First-principles data

3C-silicon carbide, V_Si-O_C pair, 3C polytype, charge -1, spin 1/2, about Cs symmetry, nucleus: C with 4 Si at 1.88 to 1.91 Å, 2.94 Å from the atom with the most spin, mean of 2 alike / PBEsol on HSE06 geometries (remark: not a gapped ground state in this method) / A_iso(¹³C) 13.6 MHz / ¹³C anisotropic hyperfine parameter b (A∥ = a + 2b) 3.98 MHz / site spin magnetisation (Voronoi-cell integration) 0.037 electrons